Calculated properties

Q: What does derived from Boltzmann transport at a constant relaxation time (r2SCAN's bands fitted to HSE06's, with spin-orbit coupling), and from Boltzmann transport with scattering in proportion to the density of states (r2SCAN's bands fitted to HSE06's, with spin-orbit coupling) give for La₂BiO₂ (#72) (temperature: 300, bands: hse06)?
A: The intrinsic (undoped) Seebeck coefficient S at room temperature (consensus of both models) is 0.0 μV/K.

Q: What does derived from Boltzmann transport at a constant relaxation time (r2SCAN's bands fitted to HSE06's, with spin-orbit coupling), and from Boltzmann transport with scattering in proportion to the density of states (r2SCAN's bands fitted to HSE06's, with spin-orbit coupling) give for HfTeSe (P3m1) (temperature: 300, bands: hse06)?
A: The intrinsic (undoped) Seebeck coefficient S at room temperature (consensus of both models) is 78 μV/K.

Q: What does derived from Boltzmann transport at a constant relaxation time (r2SCAN's bands fitted to HSE06's, with spin-orbit coupling), and from Boltzmann transport with scattering in proportion to the density of states (r2SCAN's bands fitted to HSE06's, with spin-orbit coupling) give for La₂GeS (#141) (temperature: 300, bands: hse06)?
A: The intrinsic (undoped) Seebeck coefficient S at room temperature (consensus of both models) is -4 μV/K.

Task: estimate the derived from Boltzmann transport at a constant relaxation time (r2SCAN's bands fitted to HSE06's, with spin-orbit coupling), and from Boltzmann transport with scattering in proportion to the density of states (r2SCAN's bands fitted to HSE06's, with spin-orbit coupling) result for Hf4Te3Se5 (R3m).
Answer: intrinsic (undoped) Seebeck coefficient S at room temperature (consensus of both models) 2 μV/K

Task: estimate the derived from Boltzmann transport at a constant relaxation time (r2SCAN's bands fitted to HSE06's, with spin-orbit coupling), and from Boltzmann transport with scattering in proportion to the density of states (r2SCAN's bands fitted to HSE06's, with spin-orbit coupling) result for La₂Sc₂O₅ (#74).
Answer: intrinsic (undoped) Seebeck coefficient S at room temperature (consensus of both models) 36 μV/K

Q: What does derived from Boltzmann transport at a constant relaxation time (r2SCAN's bands fitted to HSE06's, with spin-orbit coupling), and from Boltzmann transport with scattering in proportion to the density of states (r2SCAN's bands fitted to HSE06's, with spin-orbit coupling) give for Ca2LaGeN (P4/mbm) (temperature: 300, bands: hse06)?
A: The intrinsic (undoped) Seebeck coefficient S at room temperature (consensus of both models) is 0.0 μV/K.

Task: estimate the derived from Boltzmann transport at a constant relaxation time (r2SCAN's bands fitted to HSE06's, with spin-orbit coupling), and from Boltzmann transport with scattering in proportion to the density of states (r2SCAN's bands fitted to HSE06's, with spin-orbit coupling) result for LaScPd2BiSb (P-4m2) (temperature: 300, bands: hse06).
Answer: intrinsic (undoped) Seebeck coefficient S at room temperature (consensus of both models) 27 μV/K

Task: estimate the derived from Boltzmann transport at a constant relaxation time (r2SCAN's bands fitted to HSE06's, with spin-orbit coupling), and from Boltzmann transport with scattering in proportion to the density of states (r2SCAN's bands fitted to HSE06's, with spin-orbit coupling) result for HfMoTe₂S₂ (#164) (temperature: 300, bands: hse06).
Answer: intrinsic (undoped) Seebeck coefficient S at room temperature (consensus of both models) -62 μV/K